Compound	Space group	System	Method	Remark	Result
amorphous In-Zn oxide (In:Zn = 5:1)	-	O atom (bonded to 3 In and 1 Zn; 2.81 Å from the defect) (the lower in shift of 2 such) at an O vacancy with one H 4.1 Å away (charge +1; as H on metal; the missing O was bonded to 4 In; the metals nearest to the vacant site are In at 2.2 Å, In at 2.3 Å, In at 2.5 Å, In at 2.7 Å and Zn at 2.9 Å)	r2SCAN meta-GGA	not checked against measurements; a learned potential made the glass; without the cell's charged background, about 0.2 eV higher per unit of positive charge; with the core hole its sign may differ	initial-state O 1s core-level shift (CLS) from the mean O binding energy in the defect-free film 0.13 eV; initial-state oxygen 1s core-electron binding energy minus that of the same atom without the defect 0.16 eV
amorphous Ga-Zn-O with Ga:Zn = 1:1	-	O atom (bonded to 2 Ga and 1 Zn; 3.64 Å from the defect) at an O vacancy holding two H (charge +2; as one H on metal and a hydroxyl; the missing O was bonded to 2 Ga and 1 Zn; nearest metals Ga at 1.5 Å, Zn at 2.4 Å, Ga at 2.5 Å, Zn at 3.1 Å and Zn at 3.3 Å)	r2SCAN meta-GGA	such values missed their lab check; a learned potential made the glass	¹⁷O quadrupole coupling C_Q (eQV_zz/h) 4.89 MHz; quadrupolar asymmetry parameter η$_Q$ 0.79
non-defective Al–O bond near the amorphous Al$_2$O$_3$/1L-MoS$_2$ interface	-	2.1 Å into the amorphous Al2O3 from interface 1, total charge 0, reaction: Al-O + H2 → Al-H + H-O	r2SCAN+rVV10	one path at one site in one model; may include a change elsewhere in the stack; not checked against measurements	initial-state energy relative to the isolated neutral site and gas-phase H$_2$ 0.75 eV; transition-state energy, E$_{TS}$, with the bare neutral site and H$_2$ in the gas phase as the energy zero 2.51 eV
orthorhombic HfO$_2$	No. 29	$\mathrm{Si_{Hf}}$-$\mathrm{Y_{Hf}}$ complex, charge 0, spin 1/2, about C1 symmetry, nucleus: O with 3 Hf at 2.08 to 2.22 Å and 1 O at 2.19 Å, 2.19 Å from the atom with the most spin	r2SCAN on HSE06 geometries	a lower, rearranged state exists; the electron may be partly the host's own	¹⁷O C$_Q$ -4.22 MHz; net spin within the atom's Voronoi cell 0.348 electrons
amorphous In-Zn-O with In:Zn = 1:2	-	O atom (bonded to 2 In and 2 Zn; to 2 In and 3 Zn without the defect; 3.30 Å from the defect) at an O vacancy (charge 0; the missing O was bonded to 1 In and 3 Zn; nearest metals Zn at 1.7 Å, In at 2.4 Å, Zn at 2.4 Å, Zn at 2.7 Å and Zn at 3.0 Å)	HSE06 on r2SCAN geometries	such values missed their lab check; a learned potential made the glass	¹⁷O quadrupole coupling C_Q (eQV_zz/h) 1.94 MHz
amorphous In-Zn-O with In:Zn = 1:5	-	H atom (of a hydroxyl; nearest O at 1.026 and 1.50 Å; its O has Zn at 1.96 Å (which has 3 O), Zn at 2.02 Å (4 O), Zn at 2.04 Å (4 O)) at an O vacancy holding two H (charge +2; as one H on metal and a hydroxyl; the missing O was bonded to 4 Zn; nearest metals Zn at 1.7 Å, Zn at 2.0 Å, Zn at 2.2 Å, Zn at 2.6 Å and In at 3.1 Å)	HSE06 on r2SCAN geometries	such values missed their lab check, which had only other elements; a learned potential made the glass; includes a lasting rearrangement of the glass	²H quadrupole coupling C_Q (eQV_zz/h) 0.139 MHz; quadrupolar asymmetry parameter η$_Q$ 0.09
layered hexagonal (held flat) BeO with Mg on 16.7% of the cation sites	-	stress-free, one quasi-random Be40Mg8O48 cell	r2SCAN+rVV10	not checked against measurements	lattice parameter a 2.806 Å; cell parameter c 4.821 Å
gaseous RhCp(NCMe)	-	name: (acetonitrile)(cyclopentadienyl)rhodium	ωB97M-V without VV10//ωB97X-D3(BJ)	not checked against measurements	isotropic static electronic polarizability 17.8 Å³
cubic CTa	No. 225	$\mathrm{Os_{C}}$ center	RPBE on r2SCAN geometries	not checked against measurements	defect formation energy of dissolved Os, carbon chemical potential from diamond, Os from its bulk 6.62 eV
F-terminated Si(110) (one F per surface Si atom)	-	etch step (*Si)(*SiF)2SiF + H2O(g) → (*Si)(*SiF)2Si(OH) + HF(g) (H2O replacing F), in-plane cell area of 1.25 nm²	transition-state theory on r2SCAN+rVV10	this method missed its lab check on barriers	log10 of the elementary-step rate per free surface site in s⁻¹ from the gas at p = 1 Torr and T = 25 °C -11.0; log10 of the elementary-step rate per free surface site in s⁻¹ from the gas at p = 1 Torr and T = 250 °C -5.6; log10 of the elementary-step rate per free surface site in s⁻¹ from the gas at p = 1 Torr and T = 600 °C -2.6; log10 of the rate constant in s⁻¹ for reaction from the adsorbed state at 25 °C -7.6; log10 of the rate constant in s⁻¹ for reaction from the adsorbed state at 250 °C 0.4; log10 of the rate constant in s⁻¹ for reaction from the adsorbed state at 600 °C 4.6
SiO2 on Si0.5Ge0.5(001) strained to Si	-	Si dangling bond (backed by two Si and one Ge, a model of the Pb1 centre) near the interface, 1.0 Å into the Si0.5Ge0.5 from interface 1, total charge 0, reaction: Si• + H2O → Si-OH + H	r2SCAN+rVV10 + transition-state theory with a kT/h prefactor	one path at one site in one model; the released atom ends up bonded, not free; an end point may not be fully relaxed; not checked against measurements	log₁₀ of the forward reaction rate (s⁻¹) including zero-point energy at 125 °C -6.1; log₁₀ of the forward reaction rate (s⁻¹) including zero-point energy at 400 °C 1.9
single Cl-for-O substitution in amorphous-phase InGaZnO$_4$	-	O site with Ga–O = 1.82 Å, Zn–O = 2.01 Å and In–O = 2.11 Å before defect formation	DD-PBE0	a learned potential made the glass; not checked against measurements; one site in one model	Fermi level, counted upwards from the conduction band minimum, at which the ion takes two electrons and parts into a neutral O vacancy and a distant ion (charge +1) -0.02 eV